{"formula": "orthorhombic BiSbS3", "sg": "Pnma", "xc": "r2SCAN+rVV10", "avg. Bader vol. (Bi) [Å^3]": 22.8, "avg. Bader vol. (Sb) [Å^3]": 21.6, "avg. Bader vol. (S) [Å^3]": 26.5}
{"formula": "monoclinic SnSb4Te7", "sg": "P2_1/m", "xc": "r2SCAN+rVV10", "avg. Bader vol. (Sn) [Å^3]": 29.1, "avg. Bader vol. (Sb) [Å^3]": 26.9, "avg. Bader vol. (Te) [Å^3]": 38.9}
{"formula": "tetragonal Al4Ni5V", "sg": "P4/mmm", "xc": "r2SCAN meta-GGA", "avg. Bader vol. (V) [Å^3]": 10.4, "avg. Bader vol. (Ni) [Å^3]": 17.0, "avg. Bader vol. (Al) [Å^3]": 5.7}
{"formula": "LaRhO3", "sg": "Imma", "xc": "r2SCAN meta-GGA", "avg. Bader vol. (La) [Å^3]": 17.6, "avg. Bader vol. (Rh) [Å^3]": 11.5, "avg. Bader vol. (O) [Å^3]": 11.1}
{"formula": "tetragonal Al2MgSc6", "sg": "P4_2/mnm", "xc": "r2SCAN meta-GGA", "avg. Bader vol. (Sc) [Å^3]": 16.9, "avg. Bader vol. (Mg) [Å^3]": 18.3, "avg. Bader vol. (Al) [Å^3]": 37.8}
{"formula": "V2NiGa", "sg": "P4/mmm", "xc": "r2SCAN meta-GGA", "avg. Bader vol. (V) [Å^3]": 11.1, "avg. Bader vol. (Ni) [Å^3]": 14.2, "avg. Bader vol. (Ga) [Å^3]": 14.7}
{"formula": "kukharenkoite-(La) (Ba2LaC3O9F)", "xc": "r2SCAN meta-GGA", "avg. Bader vol. (Ba) [Å^3]": 23.5, "avg. Bader vol. (La) [Å^3]": 17.5, "avg. Bader vol. (C) [Å^3]": 3.2, "avg. Bader vol. (O) [Å^3]": 14.4, "avg. Bader vol. (F) [Å^3]": 14.8}
{"formula": "rhombohedral Pu3PdCs2O12", "sg": "R-3", "xc": "r2SCAN+U", "avg. Bader vol. (Cs) [Å^3]": 40.0, "avg. Bader vol. (Pd) [Å^3]": 10.9, "avg. Bader vol. (Pu) [Å^3]": 14.2, "avg. Bader vol. (O) [Å^3]": 15.5}